Simulation summary

1. Nb2PSe10 in P2_12_12: r2SCAN+rVV10 ΔEf -0.5 eV/atom